## defect complex of an oxygen vacancy and an added hydrogen atom near the a-Al$_{2}$O$_{3}$/a-InGaZnO$_{4}$ heterointerface, z = 0.7 Å into amorphous InGaZnO$_{4}$, with z = 0 at interface 2
TASK results
remark: one site in one model; the glass itself may hold the carrier; the passivant doesn't stay bonded at the defect; an unsure charge correction; the same calculation in HSE06 missed its lab check
trap energy E$_{T}$ − E$_{V}$ for the +3/+1 transition, with respect to the a-InGaZnO$_{4}$ valence band: 1.72 eV

## an O vacancy with added 2 H near the interface of amorphous SiO2 on amorphous InGaZnO4 (model 2), 2.3 Å into the amorphous InGaZnO4 from interface 1
hybrid DFT (HSE06) results
remark: one site in one model; one charge is only metastable; the glass itself may hold the carrier; the passivant doesn't stay bonded at the defect; the defect moves or rebonds away from this site; an unsure charge correction; its depth differs with its charge; this method missed its lab check
trap energy E$_{T}$ − E$_{V}$ for the +4/+2 transition, with respect to the a-InGaZnO$_{4}$ valence band: 3.40 eV
trap energy E$_{T}$ − E$_{V}$ for the +4/0 transition, with respect to the a-InGaZnO$_{4}$ valence band: 3.08 eV

## an O vacancy near the interface of amorphous HfO2 on amorphous InGaZnO4, 2.0 Å into the amorphous InGaZnO4 from interface 2, at a site bonded to 2 Ga + 1 In + 1 Zn
TASK results
remark: one site in one model; the glass itself may hold the carrier; a nearby site is lower; a lower state of another sort isn't counted; not converged with the cell's size; a lower structure may be missing; the same calculation in HSE06 missed its lab check
trap energy E$_{T}$ − E$_{V}$ for the +2/0 transition, with respect to the a-InGaZnO$_{4}$ valence band: 2.26 eV